{"formula": "fluorinated wurtzite-phase ZnO(101̄0) carrying 11.9 F/nm²", "case": "Si atom (bonded to 2 N and 2 C) of intact adsorbed SiMe2(NMe2)2, adsorbed at a surface density of 0.75 × 10¹⁴ per cm²", "xc": "HSE06 ΔSCF on r²SCAN+rVV10 geometries", "remark": "its lab check passed, but had no case like this; the surface is metastable, as it has a lower form; a bond of the surface opens", "binding energy E_b of the silicon 2p3/2 level with respect to the vacuum level of the surface without adsorbates (calibrated to one measured line) [eV]": 107.83}
{"formula": "Si₀.₅Ge₀.₅(100) with Si–OH and Ge–H on every dimer, alternating sides along the dimer row", "case": "Si atom (in H2ISi; bonded to 2 H and I, and to Ge of the surface) of reacted SiH2I2 (split into H2ISi (on Ge) and I (on Si)), adsorbed at a surface density of 0.82 × 10¹⁴ per cm²", "xc": "HSE06 ΔSCF on r²SCAN+rVV10 geometries", "remark": "its lab check passed, but had no case like this; one random arrangement of the alloy; other products may be lower", "binding energy E_b of the silicon 2p3/2 level with respect to the vacuum level of the surface without adsorbates (calibrated to one measured line) [eV]": 105.30, "binding energy offset of the silicon 2p3/2 photoemission peak from the substrate's own peak [eV]": 1.57}
{"formula": "(111)-oriented bixbyite In₂O₃ with a bare surface", "case": "Si atom (bonded to N and 3 C) of intact adsorbed SiMe3(NMe2), adsorbed at a surface density of 0.56 × 10¹⁴ per cm²", "xc": "HSE06 ΔSCF on r²SCAN+rVV10 geometries", "remark": "its lab check passed, but had no case like this", "binding energy E_b of the silicon 2p3/2 level with respect to the vacuum level of the surface without adsorbates (calibrated to one measured line) [eV]": 106.33}
{"formula": "fluorine-terminated m-HfO₂(001) with a bridging F density of 7.6 nm⁻²", "case": "Si atom (bonded to N and 3 C; one of 2 alike) of intact adsorbed SiMe3(NHSiMe3), adsorbed at a surface density of 0.95 × 10¹⁴ per cm²", "xc": "PBEsol ΔSCF on r²SCAN+rVV10 geometries", "remark": "its lab check passed, but had no case like this; one of several forms of this termination; the surface is metastable, as it has a lower form", "binding energy E_b of the silicon 2p3/2 level with respect to the vacuum level of the surface without adsorbates (calibrated to one measured line) [eV]": 105.94}
{"formula": "(111)-oriented CoSi₂ with a bare surface ending in the atomic planes Si, Co, Si", "case": "surface Si atom (bonded to 2 Co, and to O and Cl of the adsorbate; 0.7 Å above the adsorbate-free surface's top heavy atom) beside reacted MoOCl4 (split into Cl2MoO (on Co and Si), Cl (on Si) and Cl (on Co and Si)), adsorbed at a surface density of 0.91 × 10¹⁴ per cm²", "xc": "PBEsol ΔSCF on r²SCAN+rVV10 geometries", "remark": "its lab check passed, but had no case like this; other products may be lower", "Si 2p3/2 core-level binding energy relative to E_F (calibrated against one experimental peak) [eV]": 100.26, "binding energy offset of the silicon 2p3/2 photoemission peak from the substrate's own peak [eV]": 0.69}
{"formula": "OH-terminated amorphous Al₂O₃ (7.2 OH nm⁻²)", "case": "Si atom (bonded to 2 H and 2 N) of intact adsorbed SiH2(NEt2)2, adsorbed at a surface density of 0.45 × 10¹⁴ per cm²", "xc": "HSE06 ΔSCF on r²SCAN+rVV10 geometries", "remark": "its lab check passed, but had no case like this; one small patch, and a learned potential made the glass; the surface is metastable, as it has a lower form", "binding energy E_b of the silicon 2p3/2 level with respect to the vacuum level of the surface without adsorbates (calibrated to one measured line) [eV]": 106.51}
{"formula": "hydroxylated monoclinic ZrO₂(1̄11) surface (4.5 bridging OH/nm²)", "case": "Si atom (bonded to 2 H and 2 N, and to O of the surface) of intact adsorbed SiH2(NEt2)2, adsorbed at a surface density of 0.75 × 10¹⁴ per cm²", "xc": "HSE06 ΔSCF on r²SCAN+rVV10 geometries", "remark": "its lab check passed, but had no case like this; a bond of the surface opens", "binding energy E_b of the silicon 2p3/2 level with respect to the vacuum level of the surface without adsorbates (calibrated to one measured line) [eV]": 105.82}
{"formula": "clean (0001) surface of β-Si₃N₄", "case": "Si atom (in C6H17N2Si; bonded to 2 C and 2 N, and to N of the surface) of reacted SiMe2(NMe2)2 (split into C6H17N2Si (on N and Si) and H (on N)), adsorbed at a surface density of 0.67 × 10¹⁴ per cm²", "xc": "HSE06 ΔSCF on r²SCAN+rVV10 geometries", "remark": "its lab check passed, but had no case like this; the surface is metastable, as it has a lower form; other products may be lower", "binding energy E_b of the silicon 2p3/2 level with respect to the vacuum level of the surface without adsorbates (calibrated to one measured line) [eV]": 107.69, "binding energy offset of the silicon 2p3/2 photoemission peak from the substrate's own peak [eV]": 0.88}
{"formula": "Mo(110), with half a layer of O in threefold hollows (2×1)", "case": "Si atom (bonded to 3 H and N) of intact adsorbed SiH3(NMe2), coverage 0.89 per nm²", "xc": "PBEsol ΔSCF on r²SCAN+rVV10 geometries", "remark": "its lab check passed, but had no case like this; at best metastable, as a reacted form is lower", "Si 2p3/2 core-level binding energy relative to E_F (calibrated against one experimental peak) [eV]": 100.67}
{"formula": "Si(100)-p(2×2) (clean, buckled dimers)", "case": "surface Si atom (bonded to 3 Si, and to Hf of the adsorbate; 0.1 Å below the adsorbate-free surface's top heavy atom; one of 2 alike) beside intact adsorbed Hf(NEtMe)4, adsorbed at a surface density of 0.42 × 10¹⁴ per cm²", "xc": "HSE06 ΔSCF on r²SCAN+rVV10 geometries", "remark": "its lab check passed, but had no case like this", "binding energy E_b of the silicon 2p3/2 level with respect to the vacuum level of the surface without adsorbates (calibrated to one measured line) [eV]": 103.49, "binding energy offset of the silicon 2p3/2 photoemission peak from the substrate's own peak [eV]": -0.80}
{"formula": "bare Cu(110)", "case": "Si atom (in SiH3; bonded to 3 H, and to 5 Cu of the surface) of the adsorbed product of the step SiH4 → SiH3* + H*, coverage 0.93 per nm²", "xc": "r²SCAN ΔSCF on r²SCAN+rVV10 geometries", "remark": "its lab check passed, but had no case like this; the product may have lower forms", "Si 2p3/2 core-level binding energy relative to E_F (calibrated against one experimental peak) [eV]": 100.03}
{"formula": "low-quartz SiO₂(0001), bare, siloxane-terminated", "case": "surface Si atom (bonded to 3 O, and to N of the adsorbate; 0.5 Å below the adsorbate-free surface's top heavy atom) beside the adsorbed product of the step Hf(NEtMe)4 → Hf(NEtMe)3* + NEtMe*, adsorbed at a surface density of 0.70 × 10¹⁴ per cm²", "xc": "HSE06 ΔSCF on r²SCAN+rVV10 geometries", "remark": "its lab check passed, but had no case like this; the product may have lower forms; less sure, as electrons probably drifted into a level that the hole pulls down", "binding energy E_b of the silicon 2p3/2 level with respect to the vacuum level of the surface without adsorbates (calibrated to one measured line) [eV]": 109.44, "binding energy offset of the silicon 2p3/2 photoemission peak from the substrate's own peak [eV]": 0.41}